Calculated properties

Within hybrid DFT (HSE06), lead replacing indium in Ni3Sn-type Ni3In (1 in 6) is found to have a density of states within about 0.4 eV of the Fermi level of 0.330 states/eV per atom, a spin polarisation near the Fermi level of -26.30 % and a largest spin moment on one atom of 0.737 μB. Sulfur replacing nitrogen (next to 3 Al and 1 Ga) in GaAl3N2P2 (Cm, monoclinic) (1 in 8) was studied in DFT-PBEsol, where its substitution energy equals 0.14 eV. Within DFT-PBEsol, TlHgInCl6 (P312, trigonal) is found to have a formation energy of -0.95 eV/atom. Within hybrid DFT (HSE06), HfZrMo4O16 (Pm, monoclinic) is found to have a theoretical band gap of 4.59 eV.